DFT results

crystal & space group & system & functional & largest displacement of a host atom [Å] \\
\hline
MnZnY$_2$O$_6$ & #12 & $\mathrm{O_{i}}$ (q = 0) center, 40-atom simulation cell & r2SCAN meta-GGA & 0.241 \\